Compound; Case; Theory; Remark; ¹¹⁵In C_Q [MHz]
low-density a-InGaZnO4 (ρ = 4.75 g/cm³); "In atom (bonded to 4 O; to 5 O without the defect; 3.73 Å from the defect) at an O vacancy holding two H (charge +2; as one H on metal and a hydroxyl; the missing O was bonded to 1 In, 1 Ga and 1 Zn; nearest metals Ga at 1.8 Å, In at 2.1 Å, Zn at 2.6 Å, Ga at 3.1 Å and Zn at 3.8 Å)"; HSE06 on r2SCAN geometries; "such values missed their lab check, which had only other elements; a learned potential made the glass; the sign means little, as η is near 1"; -317